DFT results

Nb2Fe2La3Ca2P2N7 in I4/mmm, No. 139 was studied in DFT-r2SCAN, where its bulk modulus equals 112 GPa. Cu7LuO12 in Im-3, No. 204 was studied in r²SCAN+U, where its bulk modulus equals 209 GPa.